DFT results

## CCHCHCC(C)O adsorbed on Ir(211)
optB88-vdW//rev-vdW-DF2 results
remark: the same calculation in rev-vdW-DF2 missed its lab check
energy of formation from CH<sub>4</sub>(g), H<sub>2</sub>O(g) and H<sub>2</sub>(g): 6.74 eV

## t-KNbO<sub>3</sub>(001) (space group P4mm) between Co-terminated CoAl(001) electrodes in short circuit, t<sub>FE</sub> = 17 cation layers, NbO<sub>2</sub>-terminated, CoAl (CsCl type) strained to the FE lattice, sharp interfaces, single domain
r²SCAN+rVV10 results
remark: this method missed its lab check; sensitive to the k-mesh; carriers spilled into the film in r2SCAN+rVV10, so barriers and fields reflect a pinned band edge, not the interface; includes any change in the interface's bonding
n-type Schottky barrier for P away from the electrode relative to P toward it: 0.83 eV
change in electron barrier height on polarisation reversal (away from the electrode minus towards it, rescaled to a thick film): 1.35 eV
effective screening length λ<sub>eff</sub>: 0.159 Å

## the reaction C2H5* → CH3CH* + H* on Ru(10-11)
optB88-vdW//rev-vdW-DF2 results
remark: not checked against measurements
reaction energy for separately adsorbed reactants and products: -0.43 eV

## ZnSe (F-43m), perfect 60° dislocation, Burgers vector 1/2⟨110⟩, line along ⟨110⟩, glide plane (111), core structure: glide set, with a 5/7 ring and a single period, dipole array with cores 20 Å apart
r2SCAN meta-GGA results
remark: not checked against measurements
smallest bond angle in the selenium-core dislocation structure: 85 °
maximum bond angle at the Se core: 133 °
lower bound of the signed atomic volume change (Voronoi, vs. bulk) at the selenium core: -6.7 %
upper limit of the per-atom Voronoi volume change with respect to the perfect crystal, Se core: 12.6 %

## In-Ga-Zn oxide (amorphous, 2:3:1 metal atomic ratio), O atom (neighbours Ga at 1.84 Å (which has 3 O), In at 2.09 Å (5 O), In at 2.15 Å (6 O); 3.53 Å from the defect) at an O vacancy holding one H (charge 0; as H on metal; the missing O was bonded to 1 In and 2 Ga; nearest metals Ga at 1.9 Å, In at 1.9 Å, Ga at 2.1 Å, Ga at 3.1 Å and Ga at 3.6 Å)
HSE06 on r²SCAN geometries results
remark: not checked against measurements; a learned potential made the glass; this form is never the stable one in HSE06
¹⁷O isotropic hyperfine coupling constant: -37.9 MHz
smallest-magnitude principal value of the ¹⁷O hyperfine tensor: -26.2 MHz
¹⁷O hyperfine tensor eigenvalue of second-largest magnitude: -26.7 MHz
largest-magnitude principal component of the oxygen-17 hyperfine interaction: -61.0 MHz

## F on O's site in a stack of amorphous SiO<sub>2</sub> between Ru(0001) electrodes with 1.1 more O per nm², 2.4 Å from the outermost atomic plane of the electrode at interface 1, coordinated by 1 Ru and 1 Si, 10.5×10¹³ cm⁻²
LAK results
remark: one site in one model; not checked against measurements
formation energy at the metal gate Fermi level, chemical potentials from F<sub>2</sub> and O<sub>2</sub> molecules: -0.83 eV

## an O vacancy in amorphous InGaZnO4 (cooled at 270 K/ps), 168-atom sample no. 5
r2SCAN meta-GGA results
remark: a learned potential made the glass; not checked against measurements; corrected for the glass's own relaxation; a lower path may be missing
long-range diffusion barrier relative to the most stable site, q = +2: 0.92 eV

## rhombohedral Bi2Te3 (R-3m), Cu on Bi's site
DD-RSH-CAM results
remark: a further charge may be stable; this method missed its lab check
most positive stable charge state: 0.00 e
minimum stable charge state: -2 e

## amorphous GeO<sub>2</sub> network, reaction Ge-O + H2 → Ge-H + H-O of one molecule with one Ge-O bond, one representative site, d(Ge–O) = 1.75 Å, ∠Ge–O–Ge = 132°, attacked Ge bound to 4 O, leaving O to 2 Ge
r²SCAN+rVV10 results
remark: barely checked against measurements; a learned potential made the glass; probably about 0.2 eV too low, to judge by coupled cluster on molecules; reducing the cations instead may be far more favourable
energy of the transition state with respect to the separated reactants (free molecule and glass): 1.94 eV
activation energy relative to the molecule's lowest-energy state next to the bond: 2.02 eV

## monoclinic hafnia, Sn<sub>Hf</sub> center, charge +1, spin 1/2, about C1 symmetry, nucleus: Sn with 7 O at 2.03 to 2.33 Å, part of the defect, 2.16 Å from the atom with the most spin
DD-PBE0 on HSE06 geometries results
local spin population from Voronoi analysis: -0.006 electrons

## zinc-blende indium(III) phosphide, Ge<sub>In</sub> center, defect charge of +1
DFT (PBEsol) results
isotropic on-site force constant of Ge: 10.7 eV/Å²

## diffusion of the Al interstitial or interstitialcy along the Σ5 (001) twist grain boundary in diamond-cubic Si, Q = +1
DFT (PBEsol) results
remark: not checked against measurements; no finite-size charge correction; not relaxed in its magnetic state
lowest-direction migration energy relative to bulk: 0.13 eV

## polar orthorhombic (Pca21) ZrO<sub>2</sub> with La on 6.25% of the cation sites and compensating vacancies on 1.56% of the O sites, (111) layer strained biaxially by +2%, random alloy modelled by a single Zr<sub>30</sub>La<sub>2</sub>O<sub>63</sub> SQS, no domain walls, long axis as 1 and polarization direction as 3, fluorite taken as the nonpolar reference
r2SCAN meta-GGA results
remark: not checked against measurements
stiffness coefficient C44: 71 GPa
stiffness coefficient C55: 43 GPa
stiffness coefficient C66: 77 GPa

## splitting of surface-bound SiH<sub>2</sub>I into surface-bound SiHI and one hydrogen adatom on the nickel/silicon-terminated (010) face of NiSi (b the shortest axis, c the longest)
optB88-vdW//rev-vdW-DF2 results
remark: the same calculation in rev-vdW-DF2 missed its lab check; the barrier may be too low, as DFT didn't follow the whole path
barrier height from the adsorbed reactant to the transition state: 0.45 eV

## polar orthorhombic (Pca21) ZrO<sub>2</sub> with Ba on 3.12% of the cation sites and Nb on 6.25% of the cation sites, fully relaxed, one Zr<sub>29</sub>Nb<sub>2</sub>BaO<sub>64</sub> special quasirandom structure (SQS), single-domain, x_1 along the long axis and x_3 along P, with P referenced to fluorite
HSE06 hybrid DFT results
remark: not checked against measurements
stiffness coefficient C44: 82 GPa
stiffness coefficient C55: 72 GPa
stiffness coefficient C66: 110 GPa

## gas-phase ion-pair formation e⁻ + HfCp2Cl2 → HfCpCl2⁺ + Cp⁻ + e⁻
ωB97M-V//ωB97X-D3(BJ) results
remark: not checked against measurements
0 K thermochemical limit for the reaction: 8.95 eV

## gas-phase dissociative ionization e⁻ + SnH3(OMe) → SnH2(OMe)⁺ + H + 2 e⁻
ωB97M-V//ωB97X-D3(BJ) results
remark: not checked against measurements
0 K thermochemical limit for the reaction: 10.43 eV

## wurtzite gallium(III) nitride (P6<sub>3</sub>mc), Rh<sub>i</sub> center, spin state with total moment 2 μB for defect charge +1 and 1 μB for defect charge 0
DD-r²SCAN results
remark: one vibration describes it poorly; such values missed their lab check
Huang–Rhys factor on the q = +1 potential energy surface, starting from the q = 0 structure: 36
ħω_eff, charge state q = +1, along the +1/0 configuration coordinate: 23 meV
ħω_eff, charge state q = 0, along the +1/0 configuration coordinate: 20 meV
PL FWHM (0 K, hole capture, initial charge 0): 0.30 eV

## gallium(III) arsenide (GaAs) (P6<sub>3</sub>mc), I3 stacking fault, also called T2, on the (0001) plane
r2SCAN meta-GGA results
normal displacement across the fault (positive for expansion): -0.037 Å
electron potential energy discontinuity at the fault, positive if higher on the cation-face side: 0.001 eV

## SiCl<sub>4</sub>* → SiCl<sub>3</sub>* + Cl* on the Si-terminated TaSi<sub>2</sub>(10-12) surface
harmonic transition-state theory on RPBE//rev-vdW-DF2 results
remark: the reactant is unbound in this method, so this means little
log10 k<sub>f</sub>(200 °C) in s⁻¹: 4.0
log10 k<sub>f</sub>(300 °C) in s⁻¹: 5.4
log10 k<sub>f</sub>(400 °C) in s⁻¹: 6.5

## α-gallium(III) oxide, W<sub>Ga</sub> center, each chemical potential set to the energy per atom of the pure element
rev-vdW-DF2 with HSE06 band edges results
remark: not checked against measurements
defect formation energy at mid-gap: -0.92 eV
lowest-formation-energy charge state at midgap: 3 e

## a free-standing (001) film of 8 cation layers cut from rutile (P42/mnm) SnO2, bare
r²SCAN+rVV10 results
remark: this method missed its lab check
percent change in the distance between cation planes 1 and 2 with respect to the bulk (counting inward from each surface and averaging the two): -21.6 %
percent change in the distance between cation planes 2 and 3 with respect to the bulk (counting inward from each surface and averaging the two): 14.3 %
percent change in the distance between cation planes 3 and 4 with respect to the bulk (counting inward from each surface and averaging the two): -9.2 %
percent change in the distance between cation planes 4 and 5 with respect to the bulk (counting inward from each surface and averaging the two): 8.2 %

## the reaction AlI* → Al* + I* on Al-terminated θ-CuAl2(001)
rev-vdW-DF2 results
Al–I distance in the transition state, breaking bond: 3.58 Å
ν<sub>imag</sub> of the transition state (magnitude, slab frozen): 22 1/cm
net adsorbate charge at the transition state from Bader analysis: -0.49 e
zero-point energy correction to the forward activation energy: 0.00 eV

## NHNH adsorbate on the N/Ti-terminated TiN(100) facet
optB88-vdW//rev-vdW-DF2 results
remark: the same calculation in rev-vdW-DF2 missed its lab check
adsorption energy ΔE<sub>ads</sub> (exothermic negative): -2.12 eV
ΔE<sub>form</sub> (ref. NH<sub>3</sub>(g) and H<sub>2</sub>(g)): 1.06 eV

## first transition state in the aqueous cleavage of the Si-N bond of SiH-NH at a corner of the cage Si4(NH)6, whose other corners bear H (a cluster model of silicon nitride) by water, 3 further explicit waters, in pure water, associative path; at this point: Si-O forms and H transfer
ωB97M-V/SMD//B3LYP-D4 results
Si-N WBO (bond to leaving group): 0.53
q<sub>IAO</sub>(central Si): 1.47 e
intrinsic atomic orbital (IAO) charge of the departing nitrogen: -0.95 e
Wiberg bond index (WBI) for the incipient Si–O bond: 0.15

## the reaction Al(C2H5)Cl2* → AlCl2* + C2H5* on Al-terminated RuAl(100)
harmonic transition-state theory on RPBE//rev-vdW-DF2 results
log10 k<sub>f</sub>(200 °C) in s⁻¹: 0.8
log10 k<sub>f</sub>(300 °C) in s⁻¹: 2.8
log10 k<sub>f</sub>(400 °C) in s⁻¹: 4.2
log10 of the reverse reaction rate per site in s⁻¹ at unit coverages and 300 °C: 6.8
log10 of the reaction probability per incident gas molecule at 300 °C: -4.3

## 4H-SiC (P63mc), interstitial H next to interstitial O, 4H polytype, charge -1, Cs symmetry, atom: the defect's H, with 3 Si as neighbours
r2SCAN meta-GGA results
remark: the structure may be metastable in r2SCAN
highest single-atom vibrational wavenumber with all other atoms frozen: 2117 1/cm
ν̃_E (intermediate-stiffness axis, all other atoms fixed): 1419 1/cm
single-atom vibrational frequency in the softest direction with all other atoms frozen: 1325 1/cm

## reaction SiH3Cl* → SiH3* + Cl* on Si-terminated NiSi2(111) precovered with 3.3 (EtCp) per nm², A = 1.54 nm²
optB88-vdW//rev-vdW-DF2 results
remark: the same calculation in rev-vdW-DF2 missed its lab check on clean surfaces' barriers; the layer has a lower arrangement that the search missed; the barrier may be too high, as the path starts above the reactants' lowest state; the surface itself rearranges; the search may have missed a lower arrangement of the layer
barrier height from the adsorbed reactant to the transition state: 1.45 eV
E<sub>a</sub>,app (from the gas-phase reactant): 1.01 eV

## m-zirconium dioxide, (N<sub>O</sub>–Si<sub>Zr</sub>) defect complex, charge -1, on the O site with 4 Zr at 2.15 to 2.27 Å, atom: N with 1 Si at 1.75 Å and 3 Zr at 2.25 to 2.34 Å, part of the defect
PBEsol ΔSCF on r²SCAN geometries results
remark: such values missed their lab check
N 1s BE shift referenced to the nitrogen-on-oxygen defect with charge -1: 0.53 eV

## zirconium diboride (ZrB<sub>2</sub>) (P6/mmm), migration of the H interstitial, H in 2-fold B coordination at the rate-determining saddle point for three-dimensional diffusion
r2SCAN meta-GGA results
vibrational quantum of H for the lower of two modes orthogonal to the reaction coordinate (rigid host): 149 meV
higher vibrational energy ħω of H perpendicular to the migration path (host atoms fixed): 285 meV

## asymmetric 21.8° grain boundary (1 -5 3)/(1 -17 5) (Σ21) in CsCl-type NiAl
r2SCAN meta-GGA results
remark: not checked against measurements; may depend on the cell's size
E<sub>GB</sub>: 1.35 J m-2

## the aqueous reaction H2O2 + Hf(OH)3(OHf(OH)3) → Hf(OH)3(OOH) + Hf(OH)4, undissociated molecules at 1 mol/L in pure water, no explicit solvent
DLPNO-CCSD(T)/CBS//B3LYP-D4 plus ωB97M-V/SMD solvation results
remark: checked against only a few measurements
Δ<sub>r</sub>G(25 °C): 5.5 kJ mol⁻¹